| Crystal | Space group | Case | Method | Result |
|---|---|---|---|---|
| SrNiCuSi | P-6m2 | neutral Cu interstitial, 32-atom cell | PBEsol | electronic density of states near the Fermi level (within about 0.4 eV) 0.488 states/eV per atom |
| cubic Ta3Ni | Pm-3n | cobalt incorporated on the nickel sublattice (CoNi), sublattice concentration 1/8 | PBEsol | electronic density of states near the Fermi level (within about 0.4 eV) 0.976 states/eV per atom |
| orthorhombic Co3Ag | Pmmn | - | WC | electronic density of states near the Fermi level (within about 0.4 eV) 1.141 states/eV per atom; spin polarization near the Fermi level -73.23 %; maximum site-projected spin moment 1.763 Bohr magnetons |
| LaYMg6 | P4/mmm | - | vdW-DF-cx | electronic density of states near the Fermi level (within about 0.4 eV) 0.497 states/eV per atom |
| cubic MgFe2 | Fd-3m | neutral magnesium monovacancy (VMg), supercell size: 24 atoms | PBEsol | electronic density of states near the Fermi level (within about 0.4 eV) 1.015 states/eV per atom; spin polarization near the Fermi level -22.84 %; total spin magnetic moment of the cell 27.25 Bohr magnetons; maximum site-projected spin moment 1.796 Bohr magnetons |
| rhombohedral Sr2Ir3Rh | R-3m | neutral strontium monovacancy (VSr), supercell size: 24 atoms | r²SCAN+SOC | electronic density of states near the Fermi level (within about 0.4 eV) 0.931 states/eV per atom |
| trigonal TaNbCN | P3m1 | neutral carbon monovacancy (VC) (site 3 of 3), supercell size: 48 atoms | rev-vdW-DF2 | electronic density of states near the Fermi level (within about 0.4 eV) 0.383 states/eV per atom |
| AuAgSb | F-43m | neutral C interstitial, 24-atom cell | PBEsol | electronic density of states near the Fermi level (within about 0.4 eV) 0.363 states/eV per atom |
| tetragonal Ta2Mo | P4/nmm | tungsten incorporated on the molybdenum sublattice (WMo), sublattice concentration 1/8 | PBEsol | electronic density of states near the Fermi level (within about 0.4 eV) 0.912 states/eV per atom |
| monoclinic Sr4Ir2Cd3In | Cm | - | HSE12s | electronic density of states near the Fermi level (within about 0.4 eV) 0.510 states/eV per atom; energy of mixing ΔE_mix (reference states: Sr2IrCd2 and Sr2IrIn2, both in space group C2/m) -4.948 meV per atom |
| Hf4ZrTi3O4 | Cm | - | vdW-DF3-opt2 | electronic density of states near the Fermi level (within about 0.4 eV) 0.356 states/eV per atom |
| monoclinic Hf2ZrTaS8 | P2/m | - | r²SCAN+D3(BJ) | electronic density of states near the Fermi level (within about 0.4 eV) 0.271 states/eV per atom |
| CaZnIn | Pnma | Ga substituting for In, 1 in 8 | HSE06 | electronic density of states near the Fermi level (within about 0.4 eV) 0.340 states/eV per atom |
| trigonal Ti8Ga4CN3 | P-3m1 | aluminum incorporated on the gallium sublattice (AlGa) (site 1 of 2), 25% Al-doped | LAK | electronic density of states near the Fermi level (within about 0.4 eV) 0.394 states/eV per atom |
| hexagonal Lu5Ge3O | P63/mcm | neutral oxygen monovacancy (VO), supercell size: 36 atoms | AM05 | electronic density of states near the Fermi level (within about 0.4 eV) 0.378 states/eV per atom |
| Ti2Sn3S6Se4 | C2/m | - | TM | electronic density of states near the Fermi level (within about 0.4 eV) 0.223 states/eV per atom |
| tetragonal Nb2Ir9Rh | P4/mmm | - | HSE06 | electronic density of states near the Fermi level (within about 0.4 eV) 0.561 states/eV per atom |
| Y2Au3AgGa4 | P-4m2 | neutral Au-on-Y antisite, 30-atom cell | PBEsol | electronic density of states near the Fermi level (within about 0.4 eV) 0.446 states/eV per atom |
| tetragonal Ti2RhPtCu2Al2 | P-4m2 | - | HSE03 | electronic density of states near the Fermi level (within about 0.4 eV) 0.454 states/eV per atom |
| Hf3P | I-4 | Ti substituting for Hf (14-fold site), 8.33% Ti | r²SCAN+SOC | electronic density of states near the Fermi level (within about 0.4 eV) 0.644 states/eV per atom |
| orthorhombic Ba2AuSn3 | Fmmm | aluminum incorporated on the tin sublattice (AlSn) (site 1 of 2), sublattice concentration 1/12 | WC | electronic density of states near the Fermi level (within about 0.4 eV) 0.406 states/eV per atom |
| orthorhombic LaPtSi2 | Cmcm | - | BEEF-vdW | electronic density of states near the Fermi level (within about 0.4 eV) 0.379 states/eV per atom |
| tetragonal Pd9Ag2Sn | P4/mmm | cadmium incorporated on the tin sublattice (CdSn), sublattice concentration 1/4 | BEEF-vdW | electronic density of states near the Fermi level (within about 0.4 eV) 0.931 states/eV per atom |
| triclinic AgHgF6 | P-1 | neutral fluorine monovacancy (VF) (site 3 of 3), supercell size: 32 atoms | SOGGA11 | electronic density of states near the Fermi level (within about 0.4 eV) 0.223 states/eV per atom |